Simulation summary

Crystal	Space group	System	Method	Remark	Result
AlSb	-	Au replacing Al (Au_Al), each chemical potential set to the energy per atom of the pure element	r2SCAN+rVV10 with HSE06 band edges	not checked against measurements	formation energy with Fermi level in mid gap 1.60 eV; most stable charge with Fermi level in mid gap -1 e
cubic ordered Ga₀.₂₅Al₀.₇₅P	P4̄3m	Cl interstitial defect (Clᵢ), ordered compound, μi set to the pure elements	r2SCAN with HSE06 band edges	a lower state may be missing; not checked against measurements	formation energy with Fermi level in mid gap 2.19 eV; most stable charge with Fermi level in mid gap 1 e
HfZrO4	P-1	interstitial Au, an ordered alloy, with the pure elements as reservoirs	HSE06	a lower state may be missing; not checked against measurements	formation energy with Fermi level in mid gap 5.60 eV; most stable charge with Fermi level in mid gap 1 e; formation energy with Fermi level at valence band top (charge +3) -1.48 eV; formation energy with Fermi level at valence band top (charge +1) 2.88 eV; formation energy with Fermi level at valence band top (charge -1) 10.51 eV
monoclinic WO₃	P2₁/c	Pt interstitial defect (Ptᵢ), each chemical potential set to the energy per atom of the pure element	rev-vdW-DF2 with HSE06 band edges	a lower state may be missing; not checked against measurements	formation energy with Fermi level in mid gap -0.47 eV; most stable charge with Fermi level in mid gap 4 e
Al₂MgO₄ spinel	Fd3̄m	Er replacing Mg (Er_Mg), each chemical potential set to the energy per atom of the pure element	rev-vdW-DF2 with HSE06 band edges	the guest's 4f shell is frozen; not checked against measurements	formation energy with Fermi level in mid gap -0.17 eV; most stable charge with Fermi level in mid gap 1 e
stibnite Sb2S3	Pnma	interstitial H, with the pure elements as reservoirs	HSE06	a lower state may be missing; not checked against measurements	formation energy with Fermi level in mid gap 0.15 eV; most stable charge with Fermi level in mid gap 1 e; formation energy with Fermi level at valence band top (charge +1) -0.77 eV; formation energy with Fermi level at valence band top (charge -1) 1.86 eV
2H-MoTe₂	P6₃/mmc	Sr replacing Mo (Sr_Mo), each chemical potential set to the energy per atom of the pure element	rev-vdW-DF2 with HSE06 band edges	not checked against measurements	formation energy with Fermi level in mid gap 1.54 eV; most stable charge with Fermi level in mid gap -1 e
zincblende BN	-	Cd replacing B (Cd_B), each chemical potential set to the energy per atom of the pure element	r2SCAN with HSE06 band edges	not converged with the cell's size; not checked against measurements	formation energy with Fermi level in mid gap 11.32 eV; most stable charge with Fermi level in mid gap -1 e
2H-MoSe2	P63/mmc	interstitial Co, with the pure elements as reservoirs	HSE06	a lower state may be missing; a hybrid suits this metal reservoir poorly; not checked against measurements	formation energy with Fermi level in mid gap 1.18 eV; most stable charge with Fermi level in mid gap 1 e; formation energy with Fermi level at valence band top (charge +1) 0.47 eV; formation energy with Fermi level at valence band top (charge 0) 1.57 eV; formation energy with Fermi level at valence band top (charge -1) 2.88 eV
orthorhombic ordered Mg₀.₅Zn₀.₅O	Pmc2₁	Ar interstitial defect (Arᵢ), ordered compound, μi set to the pure elements	HSE06	a lower state may be missing; not checked against measurements	formation energy with Fermi level in mid gap 5.46 eV; most stable charge with Fermi level in mid gap 0.00 e; formation energy with Fermi level at valence band top (charge 0) 5.46 eV
cubic ordered Ga₀.₈₇₅Al₀.₁₂₅As	F4̄3m	Si replacing As (Si_As), ordered-alloy host, Wyckoff position 16e, coordinated by 4 Ga atoms (mean bond length 2.46 Å), elemental reservoirs	HSE06	not checked against measurements	formation energy with Fermi level in mid gap 1.28 eV; most stable charge with Fermi level in mid gap -1 e; formation energy with Fermi level at valence band top (charge 0) 1.90 eV; formation energy with Fermi level at valence band top (charge -1) 2.03 eV
Ga3AlP4	P-43m	interstitial C, an ordered alloy, with the pure elements as reservoirs	r2SCAN with HSE06 band edges	a lower state may be missing; not checked against measurements	formation energy with Fermi level in mid gap 4.50 eV; most stable charge with Fermi level in mid gap 0.00 e
Aurivillius-phase Ta₂Bi₂SrO₉	Cmc2₁	Cr replacing Bi (Cr_Bi), each chemical potential set to the energy per atom of the pure element	r2SCAN with HSE06 band edges	not checked against measurements	formation energy with Fermi level in mid gap -1.07 eV; most stable charge with Fermi level in mid gap 0.00 e
GaAlSb2	P-4m2	Ni on Ga's site, an ordered alloy, with the pure elements as reservoirs	rev-vdW-DF2 with HSE06 band edges	not checked against measurements	formation energy with Fermi level in mid gap 1.36 eV; most stable charge with Fermi level in mid gap -1 e
inverse spinel SnZn₂O₄	P4₁22	As interstitial defect (Asᵢ), each chemical potential set to the energy per atom of the pure element	rev-vdW-DF2 with HSE06 band edges	a lower state may be missing; an unsure finite-size correction; not checked against measurements	formation energy with Fermi level in mid gap 1.37 eV; most stable charge with Fermi level in mid gap 3 e
rutile GeO₂	P4₂/mnm	Ti interstitial defect (Tiᵢ), each chemical potential set to the energy per atom of the pure element	r2SCAN with HSE06 band edges	a lower state may be missing; an unsure finite-size correction; not checked against measurements	formation energy with Fermi level in mid gap -1.62 eV; most stable charge with Fermi level in mid gap 4 e
CuAu-ordered GaAlAs2	P-4m2	Mn on Al's site, an ordered alloy, with the pure elements as reservoirs	HSE06	a hybrid suits this metal reservoir poorly; not checked against measurements	formation energy with Fermi level in mid gap 0.33 eV; most stable charge with Fermi level in mid gap -1 e; formation energy with Fermi level at valence band top (charge 0) 0.92 eV; formation energy with Fermi level at valence band top (charge -1) 1.25 eV
ordered AlSb0.75As0.25	P-43m	Br atom occupying an As lattice site, atomically ordered alloy, each species in equilibrium with its pure elemental phase	rev-vdW-DF2 with HSE06 band edges	not checked against measurements	formation energy with Fermi level in mid gap 1.36 eV; most stable charge with Fermi level in mid gap 2 e
monoclinic ordered Ga₀.₁₂₅Al₀.₈₇₅N	Cm	Pt interstitial defect (Ptᵢ), ordered compound, μi set to the pure elements	rev-vdW-DF2 with HSE06 band edges	a lower state may be missing; not converged with the cell's size; not checked against measurements	formation energy with Fermi level in mid gap 7.76 eV; most stable charge with Fermi level in mid gap 0.00 e
Bi3SbTe6	R-3m	S on Te's site, an ordered alloy, on the 6c site with 3 Bi neighbours at a mean 3.07 Å, with the pure elements as reservoirs	HSE06	not checked against measurements	formation energy with Fermi level in mid gap 0.04 eV; most stable charge with Fermi level in mid gap 0.00 e; formation energy with Fermi level at valence band top (charge 0) 0.04 eV
Al7BN8	Cm	interstitial Ar, an ordered alloy, with the pure elements as reservoirs	rev-vdW-DF2 with HSE06 band edges	a lower state may be missing; not checked against measurements	formation energy with Fermi level in mid gap 7.60 eV; most stable charge with Fermi level in mid gap 0.00 e
cubic ordered AlSb₀.₁₂₅As₀.₈₇₅	F4̄3m	Ta replacing Al (Ta_Al), ordered-alloy host, Wyckoff position 16e, coordinated by 4 As atoms (mean bond length 2.48 Å), elemental reservoirs	rev-vdW-DF2 with HSE06 band edges	not checked against measurements	formation energy with Fermi level in mid gap 2.99 eV; most stable charge with Fermi level in mid gap 1 e
cubic ordered ZnSe₀.₂₅S₀.₇₅	P4̄3m	Cl replacing S (Cl_S), ordered compound, μi set to the pure elements	r2SCAN with HSE06 band edges	not checked against measurements	formation energy with Fermi level in mid gap 0.07 eV; most stable charge with Fermi level in mid gap 1 e
cubic ordered Mg₀.₁₂₅Zn₀.₈₇₅Se	F4̄3m	Ag replacing Zn (Ag_Zn), ordered alloy, Wyckoff position 4b coordinated by 4 Se atoms at 2.47 Å on average, using elemental reservoirs	HSE06	not checked against measurements	formation energy with Fermi level in mid gap 1.81 eV; most stable charge with Fermi level in mid gap -1 e; formation energy with Fermi level at valence band top (charge 0) 2.48 eV; formation energy with Fermi level at valence band top (charge -1) 3.05 eV